At the r2SCAN+rVV10 level, the etch step (*Si)2(*SiH)Si(NH2) + HCl(g) → (*Si)2(*SiH)SiCl + NH3(g) (HCl replacing NH2) on Si(100)-2×1 with each dimer capped by one NH2 and one H and all NH2 aligned along one side of the row (supercell cross-section 1.18 nm²) (remark: the saddle covers only a later part of the step) shows an outward dipole moment of the cell at the TS relative to the unreacted surface of -0.08 e Å, a charge q on the reacting Si at the TS geometry by Hirshfeld partitioning of 0.12 e, a charge q on the reacting N at the TS geometry by Hirshfeld partitioning of -0.23 e, a charge q on the reacting Cl at the TS geometry by Hirshfeld partitioning of -0.14 e and a charge q on the reacting H at the TS geometry by Hirshfeld partitioning of 0.11 e.